| compound | symmetry | method | remark | formation energy per atom [eV/atom] |
|---|---|---|---|---|
| LaBa₃O₄ | C2/m, monoclinic | SevenNet-0 (machine-learned potential) | - | -2.7 |
| InCoTi₂ | C2/m, monoclinic | WC | doubtful: it includes the strain energy of another functional's geometry | -0.3 |
| In4GaAsSb4 | Imm2 | hybrid DFT (HSE06) | doubtful: it includes the strain energy of another functional's geometry | -0.2 |
| Pb3CdSSe3 | Cm | DFT (LDA) | doubtful: it includes the strain energy of another functional's geometry | -0.5 |
| Al₆GaInSb₈ | Cm, monoclinic | DFT (r2SCAN) | - | -0.2 |
| Ag₃MgCa₂ | P3̄m1, trigonal | hybrid DFT (HSE06) | doubtful: it includes the strain energy of another functional's geometry | -0.2 |
| SnHgLa₄AgMg | Pmmm, orthorhombic | PET-OMAD-S (machine-learned potential) | doubtful: it relaxed to a cell whose proportions differ from the given one's by over 8% | -0.5 |
| IrCs₂Cl₄I₂ | I4/mmm, tetragonal | DFT (LDA) | doubtful: it includes the strain energy of another functional's geometry | -1.6 |
| MgCaSr₂Cl₈ | Immm, orthorhombic | DFT-PBEsol | - | -2.3 |
| Fe₂Y₅ | C2/c, monoclinic | vdW-DF2 | doubtful: it includes the strain energy of another functional's geometry | -0.1 |
| Pd2Au3CuSn6 | P-3m1 | DFT-PBEsol | - | -0.3 |
| Cu₄WNb₃Ti₄ | I4mm, tetragonal | DFT-PBEsol | - | -0.1 |